Computed values

We ran HSE06 on a vacancy on the Si site near the Al2O3-on-4H-SiC(0001) interface (0.8 Å into 4H-SiC from interface 1, the Si face (0001) against Al2O3, site bonded to 3 C + 1 O) (remark: one site in one model; a metastable level; the defect moves or rebonds away from this site; a broken-symmetry spin state; this method missed its lab check; includes rebonding) and found that its E_vert(+1 → 0) − EV in 4H-SiC is 3.12 eV, its E(q = 0, geometry of q = +1) − E(q = 0, relaxed geometry) is 0.80 eV, its E_vert(0 → +1) − EV in 4H-SiC is 1.56 eV, its E(q = +1, geometry of q = 0) − E(q = +1, relaxed geometry) is 0.76 eV and its total mass-weighted displacement, +1/0 is 5.5 amu^½ Å.
We ran r2SCAN+rVV10 on a calcium-for-aluminum substitution in ordered AlSb0.5As0.5 (P-4m2, #115) (chemically ordered alloy) and found that its Bader charge on Ca for defect charge state q = -1 is 1.39 e.